Calculated properties

Formula, Theory, Remark, Result
In0.08Se0.8S0.12 glass, r2SCAN with HSE06's shift, "a learned potential made the glass; this method failed a lab check: Tauc gap, between like materials", theoretical Tauc optical gap 1.390 eV
amorphous Si66Ca22Y12 oxide, r2SCAN with HSE06's shift, a learned potential made the glass, theoretical Tauc optical gap 6.654 eV; refractive index n at λ = 633 nm 1.607
"silicon yttrium oxynitride glass (Y/(Si+Y) = 0.39, N/(N+O) = 0.29)", r2SCAN with HSE06's shift, a learned potential made the glass, theoretical Tauc optical gap 4.926 eV; refractive index n at λ = 633 nm 1.876
Ge0.33As0.25Te0.42 glass, r2SCAN with HSE06's shift, "a learned potential made the glass; this method failed a lab check: Tauc gap, between like materials", theoretical Tauc optical gap 0.466 eV
Si0.46B0.31Ti0.14Al0.09O1.8 glass, r2SCAN with HSE06's shift, a learned potential made the glass, theoretical Tauc optical gap 4.659 eV; refractive index n at λ = 633 nm 1.582
Si0.65Ge0.35O2 glass, r2SCAN with HSE06's shift, a learned potential made the glass, theoretical Tauc optical gap 5.308 eV; refractive index n at λ = 633 nm 1.522
In0.19As0.28Te0.53 glass, r2SCAN with HSE06's shift, "a learned potential made the glass; this method failed a lab check: Tauc gap, between like materials", theoretical Tauc optical gap 0.829 eV
Ge0.1As0.2Te0.48S0.22 glass, r2SCAN with HSE06's shift, "a learned potential made the glass; this method failed a lab check: Tauc gap, between like materials", theoretical Tauc optical gap 0.843 eV